Simulation summary

## rutile tin dioxide [P4₂/mnm], Ti(Sn) center, overall spin moment 1 μB when the defect charge is +1, 0 μB when it is 0
HISS results
remark: such barriers missed their lab check, and real ones can be far lower
Eb,n (classical, CC diagram, q = +1 before capture): 0.56 eV

## zinc-blende SiGe [F4̄3m], Oᵢ-Hᵢ complex, ordered alloy, total magnetic moment 0 μB for q = +1 and 1 μB for q = 0, metastable configuration for q = +1
DD-r²SCAN results
remark: one charge is never the lowest (negative U); the carrier moves to other atoms on the way, and a lower barrier may exist; one vibration describes it poorly; such barriers missed their lab check, and real ones can be far lower
height of the crossing point above the initial-state minimum in the configuration coordinate diagram, hole capture at q = 0: 0.05 eV